{"formula": "Ti3RhP2", "sg": "P-4m2", "xc": "r2SCAN", "formation energy per atom [eV/atom]": -1.14}
{"formula": "SrIr2In8", "sg": "Pbam", "xc": "r2SCAN", "formation energy per atom [eV/atom]": -0.38}
{"formula": "CeCo4B4-type Rh₄DyB₄", "xc": "r2SCAN", "formation energy per atom [eV/atom]": -0.65}
{"formula": "LuKS₂", "sg": "P6₃/mmc", "xc": "r2SCAN+rVV10", "formation energy per atom [eV/atom]": -2.15}
{"formula": "Pd₂ScSb", "sg": "Fm-3m", "xc": "r2SCAN", "formation energy per atom [eV/atom]": -0.85}
{"formula": "Sn₄Ce₃Li₄", "sg": "Immm", "xc": "r2SCAN", "formation energy per atom [eV/atom]": -0.70}
{"formula": "ZrCuAgAl", "sg": "F-43m", "xc": "r2SCAN", "formation energy per atom [eV/atom]": -0.23}
{"formula": "Zn2InBi2", "sg": "I4/mmm", "xc": "r2SCAN+rVV10", "formation energy per atom [eV/atom]": 0.10}
{"formula": "K₂TmCO₇P", "sg": "P2₁/m", "xc": "r2SCAN", "formation energy per atom [eV/atom]": -2.59}
{"formula": "ThI3Cl", "sg": "C2/m", "xc": "r2SCAN+rVV10", "formation energy per atom [eV/atom]": -1.64}
{"formula": "Ti4Ta2Nb2W", "sg": "P-1", "xc": "r2SCAN", "formation energy per atom [eV/atom]": 0.03}
{"formula": "Cr₈InCu₃S₁₆", "sg": "R3m", "xc": "r2SCAN", "formation energy per atom [eV/atom]": -0.93}
{"formula": "RhCuNa₂Cl₆", "sg": "R3", "xc": "r2SCAN", "formation energy per atom [eV/atom]": -1.27}
{"formula": "GaPt₆Nb", "sg": "P4/mmm", "xc": "r2SCAN", "formation energy per atom [eV/atom]": -0.61}
{"formula": "NaPuVCl6", "sg": "P-31c", "xc": "r2SCAN+U", "formation energy per atom [eV/atom]": -2.07}
{"formula": "Pd₅Ca₄As₅", "sg": "Cmcm", "xc": "r2SCAN", "formation energy per atom [eV/atom]": -0.98}